First-principles data

| Compound | Symmetry | Method | Result |
|---|---|---|---|
| Hf2SiGeTe8 | No. 47 | LAK | D(E) averaged from about 0.4 eV below to about 0.4 eV above E_F 0.529 states/eV per atom |
| ordered Hf0.5Ti0.5Si | No. 166 | PBE | formation enthalpy -0.49 eV/atom |
| Cs2AgAlI6 | No. 123 | PBE | volume 41.6 Å³/atom |
| Mo3Mn3IrPt | Pm | PBEsol | D(E) averaged from about 0.2 eV below to about 0.2 eV above E_F 1.167 states/eV per atom |